DFT results

compound, symmetry, case, theory, remark, result
AlGa3N2As2, "Cm, No. 8", "neutral Al self-interstitial, 32-site supercell", r²SCAN, -, DOS near EF (about ±0.4 eV) 0.118 states/eV per atom
CuZrSc4, "P4/mmm, No. 123", "neutral Sc-on-Zr antisite, pure-element reservoirs, 24-atom supercell", HSE06, doubtful: it includes the strain energy of another functional's geometry, formation energy 0.15 eV